Computed values

Within transition-state theory on ωB97M-V//r²SCAN+rVV10, (cyclopentadienyl)trimethoxohafnium adsorbed on a full inhibitor layer of (dimethylamino)trimethylsilane (bound by SiMe3(NMe2) + H* → SiC3H9* + C2H7N; 2.5 per nm²), less one molecule per cell, on amorphous HfO2 with 6.7 OH per nm² (1.19 nm² cell, gas at 10 Pa) (remark: not checked against measurements; one patch of a glass that a learned potential made; with estimated vibrations) is found to have a log10 of the equilibrium fractional coverage by the intact molecule, ignoring reactions (250 °C) of -2.5. The reaction HfCp(OMe)3 → Hf(C5H5)(OMe)2* + OMe* (HfCp(OMe)3 = (cyclopentadienyl)trimethoxohafnium) at a full inhibitor layer of acetylacetone (enol) (bound by Hacac → C5H7O2* + ½ H2; 2.7 per nm²) on bare (111) face of copper (1.48 nm² supercell, gas pressure 10 Pa) was studied in transition-state theory on optB88-vdW//r²SCAN+rVV10 (remark: not checked against measurements; a product has no bond to the surface, and might desorb; an unconfirmed saddle; the inhibitors move aside, over an unknown barrier; with estimated vibrations), where its log10 of the reverse rate constant in s⁻¹ (250 °C) equals 6.2. RuO4 adsorbed on (101) face of α-cristobalite (SiO2) bearing 4.9 silicon–hydrogen bonds per square nanometer (slab cell with a surface area of 1.63 nm²) was studied in r²SCAN+rVV10 (remark: a lower, reacted state exists), where its change in the cell's dipole moment on adsorption (positive if its positive end points outward) equals -0.03 e Å, its zero-point correction to the adsorption energy equals 0.01 eV and its harmonic entropy of adsorption (250 °C, 1 bar) equals -133 J/(mol K). The reaction MoCp2H2 → MoH(C5H5)2* + H* (MoCp2H2 = bis(cyclopentadienyl)dihydridomolybdenum) on amorphous MoO3, OH coverage 4.1 nm⁻² (native MoOx model) (1.46 nm² supercell, gas pressure 10 Pa) was studied in transition-state theory on rev-vdW-DF2//r²SCAN+rVV10 (remark: this method missed its lab check on sticking probabilities; one patch of a glass that a learned potential made; the path was followed in a higher electronic state; the product can fall back, so it assumes a further step that takes 1 s), where its log10 of the net rate per site in s⁻¹, ignoring competing reactions (150 °C) equals -9.4, its log10 of the net rate per site in s⁻¹, ignoring competing reactions (250 °C) equals -8.1, its log10 of the net rate per site in s⁻¹, ignoring competing reactions (350 °C) equals -9.1 and its log10 of the net rate per site in s⁻¹, ignoring competing reactions (450 °C) equals -9.8. H2O adsorbed on a full inhibitor layer of butylphosphonic acid (bound by BuPO3H2 → PC4H10O3* + ½ H2; 5.6 per nm²) on bare TiN(100) (1.78 nm² cell) was studied in transition-state theory on r²SCAN+rVV10 (remark: this method missed its lab check on layers' densities and losses; its electronic state is in doubt), where its Arrhenius activation energy of molecular desorption (250 °C) equals 0.04 eV, its log10 of the prefactor of molecular desorption in s⁻¹ (250 °C) equals 13.2, its log10 of the rate constant of molecular desorption in s⁻¹ (150 °C) equals 12.7, its log10 of the rate constant of molecular desorption in s⁻¹ (250 °C) equals 12.8, its log10 of the rate constant of molecular desorption in s⁻¹ (350 °C) equals 12.9 and its log10 of the rate constant of molecular desorption in s⁻¹ (450 °C) equals 12.9. Within r²SCAN+rVV10, MoCl5 adsorbed on a full inhibitor layer of (dimethylamino)trimethylsilane (bound by SiMe3(NMe2) → SiC3H9* + C2H6N*; 1.1 per nm²), less one molecule per cell, on Ru(0001)-(2×2)-O (0.25 ML, hcp sites) (slab cell with a surface area of 1.76 nm²) (remark: not checked against measurements) is found to have a molecular adsorption energy (negative if bound) of -4.69 eV. Tetrakis(dimethylamido)hafnium adsorbed on a full inhibitor layer of (dimethylamino)dimethyl(3,3,3-trifluoropropyl)silane (bound by SiMe2(C2H4CF3)(NMe2) → SiC6H13NF3* + CH3*; 1.3 per nm²), less one molecule per cell, on bare (110) face of tungsten (slab cell with a surface area of 1.48 nm²) was studied in rev-vdW-DF2//r²SCAN+rVV10 (remark: not checked against measurements), where its molecular adsorption energy (negative if bound) equals -2.42 eV.